First-principles data

Q: What does DFT-HSE06 give for MnAgBr3 (C2/m)?
A: The largest absolute integrated magnetization in any Mn atomic sphere is 4.56 μB.

Q: What does DFT-HSE06 give for CeOs4P12 (Im-3)?
A: The largest absolute integrated magnetization in any Ce atomic sphere is 0.90 μB.